First-principles data

Crystal, Symmetry, Theory, Density of states N(E) averaged over approximately EF ± 0.4 eV [states/eV per atom], ΔH_mix relative to RhAl2 (Fm-3m) and NiAl2 (Fm-3m) [meV/atom]
Ni3RhAl8, Pm-3m, mBEEF, 0.429, 4.440